Simulation summary

Q: What does r²SCAN give for a neutral v(Au) center in NiAuCu₂Zn₄ (space group R-3m) (32 atoms per supercell)?
A: The DOS within ~0.4 eV of EF is 0.291 states/eV per atom.

Q: What does r2SCAN+D3(BJ)-ATM give for a neutral Sn(Au) center (next to 1 Ag, 6 In and 1 Sn) in AgIn₆Au₅Sn₃ (space group P1) (30-atom supercell, referenced to the pure elements) (remark: doubtful: it includes the strain energy of another functional's geometry)?
A: The defect formation enthalpy ΔHf is 1.06 eV.

Q: What does PET-OMAD-S+D3(BJ) (machine-learned potential) give for Cd₃S₂Se (space group C2/c)?
A: The heat of formation is -0.58 eV/atom.

Q: What does rMS-RPBEl give for the GaI₂(1 0 0) surface (space group C2) (20.6 Å thick film) (remark: doubtful: it includes the strain energy of another functional's geometry)?
A: The surface formation energy is -0.03 J/m^2.

Task: estimate the PET-MAD-S 1.6 (machine-learned potential) result for Sr₂Ag₆Sn (space group P-3m1).
Answer: G_VRH 12.01 GPa, VRH-averaged elastic modulus E 33.59 GPa, C11 70.93 GPa, C12 39.57 GPa, C13 51.89 GPa and C33 75.07 GPa

Q: What does PBEsol give for SrBe₂P₂ (space group I4/mmm)?
A: The volume is 16.3 Å3/atom.

Q: What does PBEsol give for CaPtP (space group P6₃/mmc)?
A: The heat of formation is -1.15 eV/atom.

Q: What does PET-MAD-S 1.6 (machine-learned potential) give for the SrCa₂Au(1 1 0) surface (space group P4mm) (5.3 Å thick film)?
A: The surface formation energy is 0.52 J/m^2.

Q: What does rev-vdW-DF2 give for TeP₂O₆F₂ (space group P-3)?
A: The CBM effective mass is 1.15 mₑ.

Task: estimate the PBEsol result for the perovskite ZnGeO₃(1 0 0) surface (space group Pnma) (7.6 Å thick film).
Answer: VBM depth below vacuum 6.72 eV

Task: estimate the r2SCAN+rVV10 result for the Co₅Cu₂(11-20) surface (space group R-3m) (3.7 Å thick film) (remark: doubtful: it includes the strain energy of another functional's geometry).
Answer: surface formation energy 2.64 J/m^2

Q: What does MGGAC give for the (100) surface of Ag8In2Sn (space group C2/m) (14.3 Å film)?
A: The vacuum work function is 4.35 eV.

Q: What does r²SCAN give for a neutral v(P) center (site 5 of 5) in In₅Al₂N₂P₅ (space group Imm2) (28-atom supercell, referenced to the pure elements)?
A: The defect formation enthalpy ΔHf is 2.27 eV.

Q: What does r²SCAN give for a Pb(Cr) center in PdCr₂Te₄ (space group I4₁/amd) (1/8 substitution)?
A: The ΔE_sub is 1.05 eV.

Q: What does HSEsol give for the La₃Pt₂NiZnSn₂(0 1 0) surface (space group Amm2) (12.9 Å thick film) (remark: doubtful: it includes the strain energy of another functional's geometry)?
A: The surface formation energy is 1.16 J/m^2.

Task: estimate the r²SCAN result for Sn substituting for Ga in Sr4GaSi3 (space group Pmm2) (1 in 4).
Answer: a-axis lattice constant 4.160 Å, unit-cell parameter b 4.826 Å, cell length c 11.48 Å, average nearest-neighbor distance at the 2-coordinate dopant site 2.683 Å and volume change per atom 0.812 %